* BaLuO₆SrTa(001) slab [I4̄], against: Si: HSE06, with the vacuum from r2SCAN ionization potential from the HSE06 hybrid functional 5.66 eV, HSE06 electron affinity 0.33 eV
* CeYCo6B4 [P6/mmm]: r2SCAN average volume per atom 10.8 Å3/atom
* INaO₆Ra₂ [Fm3̄m]: r2SCAN average volume per atom 15.3 Å3/atom
* Na₃Ni₂O₆Sb [C2/m]: r2SCAN+U crystallographic density Dx 5.17 g cm⁻³, decomposition energy ΔEd (compound minus competing phases) -49 meV per atom
* potassium manganese chloride (KMnCl₃) [P4/mbm]: r2SCAN+U fit to orders width of the magnon spectrum from mapping the energies of magnetic orders onto a spin model 13 meV, θCW (fit to energies of magnetic configurations) -146 K, spin-wave speed c from a spin model fitted to the energies of magnetic orderings 5.9 km/s, mean-field Néel temperature T_N from energy mapping 123 K [measured: KMnCl3 (tetragonal): Curie-Weiss temperature -122 K]
* C₂Pa₂Te [I4/mmm]: PBE crystallographic density Dx 9.94 g cm⁻³, decomposition energy ΔEd (compound minus competing phases) -113 meV per atom, atomization energy per atom 7.06 eV/atom
* AlVMo₂O₆ (aluminum vanadium molybdenum oxide) [R3̄]: r2SCAN+U crystallographic density Dx 5.74 g cm⁻³, decomposition energy ΔEd (compound minus competing phases) 14 meV per atom
* ThUC4 [P4/mmm]: r2SCAN crystallographic density Dx 9.87 g cm⁻³, decomposition energy ΔEd (compound minus competing phases) 75 meV per atom, atomization energy per atom 7.23 eV/atom, DOS at the Fermi level 0.66 per eV per atom
* CuFeSSe [Cmm2]: r2SCAN heat of formation -0.45 eV/atom
* NiZrCl₆ (nickel zirconium chloride) [Pnn2]: r2SCAN+U average volume per atom 23.6 Å3/atom
* NiAs-type manganese monoxide [P6₃/mmc]: r2SCAN+U maximum local magnetic moment 4.23 Bohr magnetons, saturation magnetic polarisation Js 0.00 T, energy advantage of parallel spin alignment over the best alternative arrangement -129.5 meV per magnetic atom [measured: MnO (phase not stated): ordered moment 4.58 μB (for Mn, type-II antiferromagnetic phase)]
* intermetallic ScNbCo₄Be₂ [P4/mmm]: r2SCAN net spin moment 0.00 Bohr magnetons per atom
* N₉Si₄W₃ [P6̄m2]: PBE heat of formation -0.81 eV/atom
* zinc azide (Zn(N₃)₂) [C2]: HSE06 theoretical bandgap 4.98 eV
* NaOsO₃ (sodium osmium oxide) [R3̄]: r2SCAN+rVV10 crystallographic density Dx 7.05 g cm⁻³, atomization energy per atom 5.08 eV/atom
* Li₂Ni₃CoO₈ (lithium nickel cobalt oxide) [Cm]: r2SCAN+U (remark: the magnetic order is undecided) net spin moment 0.21 Bohr magnetons per atom